DFT results

1. Sr3Ag2 in R-3: r2SCAN meta-GGA ρ (I ∥ a) at 300 K 50 μΩ cm, resistivity parallel to c at 300 K 31 μΩ cm
2. MoRhP in #62: r2SCAN meta-GGA ρ (I ∥ a) at 300 K 84 μΩ cm, b-axis resistivity at 300 K 37 μΩ cm, resistivity parallel to c at 300 K 84 μΩ cm
3. Nb2B3 in #63: r2SCAN meta-GGA ρ (I ∥ a) at 300 K 12 μΩ cm, b-axis resistivity at 300 K 17 μΩ cm, resistivity parallel to c at 300 K 9.1 μΩ cm
4. La2Cu2In in #127: r2SCAN meta-GGA ρ (I ∥ a) at 300 K 86 μΩ cm, resistivity parallel to c at 300 K 65 μΩ cm
5. permingeatite (Cu3SbSe4): PBEsol+SOC ρ (I ∥ a) at 300 K 54 μΩ cm, resistivity parallel to c at 300 K 83 μΩ cm
6. DyPd2Si2 in I4/mmm: r2SCAN meta-GGA ρ (I ∥ a) at 300 K 21 μΩ cm, resistivity parallel to c at 300 K 8.9 μΩ cm
7. CaRh2Ge2 in #139: r2SCAN meta-GGA ρ (I ∥ a) at 300 K 17 μΩ cm, resistivity parallel to c at 300 K 8.9 μΩ cm
8. Pd5AgP in P4/mmm: r2SCAN meta-GGA ρ (I ∥ a) at 300 K 9.1 μΩ cm, resistivity parallel to c at 300 K 11 μΩ cm
9. ThRuSi3 in #107: PBEsol+SOC ρ (I ∥ a) at 300 K 33 μΩ cm, resistivity parallel to c at 300 K 26 μΩ cm
10. hexagonal Laves phase CaMg2: r2SCAN meta-GGA ρ (I ∥ a) at 300 K 13 μΩ cm, resistivity parallel to c at 300 K 12 μΩ cm
11. YPd5Al2 in #139: r2SCAN meta-GGA ρ (I ∥ a) at 300 K 8.0 μΩ cm, resistivity parallel to c at 300 K 14 μΩ cm
12. Fe5Si in #164: DFT (PBEsol) ρ (I ∥ a) at 300 K 24 μΩ cm, resistivity parallel to c at 300 K 18 μΩ cm